Simulation summary

FeNiSe4 (C2/m, no. 12) by r2SCAN+rVV10 => mean density of states in a window of roughly ±0.4 eV centred on EF 0.528 states/eV per atom, spin polarization near the Fermi level -38.66 %, maximum local spin moment 1.907 Bohr magnetons
CrGa4 (R-3m), W substituting for Cr, 1 in 5 by DFT-LDA => mean density of states in a window of roughly ±0.4 eV centred on EF 0.248 states/eV per atom
TaWMoP3 (P-6m2, no. 187), Nb_Ta (site 1 of 2), site fraction 1/6 by r2SCAN meta-GGA => mean density of states in a window of roughly ±0.4 eV centred on EF 0.415 states/eV per atom
CuAl2O4 (I41/amd, no. 141), Mn_Cu, site fraction 1/4 by r2SCAN meta-GGA => mean density of states in a window of roughly ±0.4 eV centred on EF 0.421 states/eV per atom, spin polarization near the Fermi level -39.60 %, total magnetic moment per cell 6.924 Bohr magnetons, maximum local spin moment 4.087 Bohr magnetons
Zr2Ti2VN5 (R3m), C substituting for N (next to 3 V and 3 Zr), 1 in 20 by GGA-PBEsol => mean density of states in a window of roughly ±0.4 eV centred on EF 0.425 states/eV per atom
MgTi2Ir2Co2Al (P-4m2, no. 115) by N12 => mean density of states in a window of roughly ±0.4 eV centred on EF 0.461 states/eV per atom, spin polarization near the Fermi level 42.87 %, maximum local spin moment 0.591 Bohr magnetons
NiIn2 (Fddd, no. 70) by HSE06 hybrid DFT => mean density of states in a window of roughly ±0.4 eV centred on EF 0.338 states/eV per atom
CaFe2Ni3 (P6/mmm), Hf substituting for Ca, 1 in 6 by BEEF-vdW => mean density of states in a window of roughly ±0.4 eV centred on EF 0.878 states/eV per atom, spin polarization near the Fermi level -63.68 %, maximum local spin moment 2.723 Bohr magnetons
Sc3RuCoGa4 (P3, no. 143), neutral V_Sc, supercell of 27 atoms by HSE12s => mean density of states in a window of roughly ±0.4 eV centred on EF 0.427 states/eV per atom
Y8GeAs3Te3 (R-3m, no. 166), neutral N_i, supercell of 30 atoms by HSE06 hybrid DFT => mean density of states in a window of roughly ±0.4 eV centred on EF 0.281 states/eV per atom
Zr3Pt5 (P4/mmm, no. 123), Na_Zr (14-fold site), site fraction 1/12 by r2SCAN+SOC => mean density of states in a window of roughly ±0.4 eV centred on EF 0.499 states/eV per atom
SrAuIn (Pnma) by DFT-LDA => mean density of states in a window of roughly ±0.4 eV centred on EF 0.499 states/eV per atom
Y2AgSn (P4/mmm), Pt substituting for Ag, 25% Pt by HSE06 hybrid DFT => mean density of states in a window of roughly ±0.4 eV centred on EF 0.515 states/eV per atom
1T-NbSe2, Sr_Nb, site fraction 1/9 by r2SCAN+rVV10 => mean density of states in a window of roughly ±0.4 eV centred on EF 0.466 states/eV per atom
Ti2Pt3S5Se5 (P3m1, no. 156), neutral V_S (site 3 of 5), supercell of 45 atoms by r2SCAN+D3(BJ) => mean density of states in a window of roughly ±0.4 eV centred on EF 0.307 states/eV per atom
bcc Cr by vdW-DF-C09 => mean density of states in a window of roughly ±0.4 eV centred on EF 0.748 states/eV per atom
TaNb2N3 (P-3m1, no. 164), P_N (site 4 of 4), site fraction 1/24 by DFT-LDA => mean density of states in a window of roughly ±0.4 eV centred on EF 0.229 states/eV per atom
YCuAl2 (C2/m, no. 12), neutral V_Y (20-fold site), supercell of 36 atoms by DFT-LDA => mean density of states in a window of roughly ±0.4 eV centred on EF 0.547 states/eV per atom
V2MoSi (Ama2, no. 40), neutral v_Si, supercell of 32 atoms by r2SCAN meta-GGA => mean density of states in a window of roughly ±0.4 eV centred on EF 0.880 states/eV per atom
Pd5Sn (R32, no. 155), neutral Sn_Pd (next to 10 Pd and 2 Sn), supercell of 24 atoms by GGA-PBEsol => mean density of states in a window of roughly ±0.4 eV centred on EF 0.599 states/eV per atom
CaMg5Sc4 (P4/mmm, no. 123), neutral Ca_Mg (site 3 of 3), supercell of 40 atoms by HISS => mean density of states in a window of roughly ±0.4 eV centred on EF 0.704 states/eV per atom
Sc2IrCrO8 (Cmmm), neutral O vacancy (next to 1 Ir and 2 Sc), 24-atom cell by r2SCAN meta-GGA (remark: doubtful) => mean density of states in a window of roughly ±0.4 eV centred on EF 0.259 states/eV per atom, spin polarization near the Fermi level 56.35 %, total magnetic moment per cell 4.009 Bohr magnetons, maximum local spin moment 1.780 Bohr magnetons
Ti3MoAl2 (P-3m1, no. 164), neutral Ti_Mo, supercell of 54 atoms by r2SCAN meta-GGA => mean density of states in a window of roughly ±0.4 eV centred on EF 0.585 states/eV per atom
Y2Zr2N3 (P-1, no. 2) by GGA-PBEsol => mean density of states in a window of roughly ±0.4 eV centred on EF 0.389 states/eV per atom
ikunolite (Bi4S3), neutral V_Bi (6-fold site), supercell of 28 atoms by DFT-LDA => mean density of states in a window of roughly ±0.4 eV centred on EF 0.306 states/eV per atom
PtCu2Al (P4/mmm, no. 123) by rMS-RPBEl => mean density of states in a window of roughly ±0.4 eV centred on EF 0.362 states/eV per atom
NiAuSn4 (P4/mmm, no. 123) by vdW-DF-C09 => mean density of states in a window of roughly ±0.4 eV centred on EF 0.466 states/eV per atom
Ca2Pd3Ag (P63/mmc, no. 194) by HSE06 hybrid DFT => mean density of states in a window of roughly ±0.4 eV centred on EF 0.295 states/eV per atom
LaTiGe3 (P63/mmc, no. 194) by HSE06 hybrid DFT => mean density of states in a window of roughly ±0.4 eV centred on EF 0.225 states/eV per atom
alpha-TiAu by r2SCAN meta-GGA => mean density of states in a window of roughly ±0.4 eV centred on EF 0.534 states/eV per atom
B2 PdCu (Pm-3m, no. 221) by WC (remark: doubtful: the average over energy may be far from the value at the Fermi level itself, and can even change the other way) => mean density of states in a window of roughly ±0.4 eV centred on EF 1.128 states/eV per atom
PtBi2 (P-3m1, no. 164), Sb_Bi, Sb doping level: 8.33% by GGA-PBEsol => mean density of states in a window of roughly ±0.4 eV centred on EF 0.539 states/eV per atom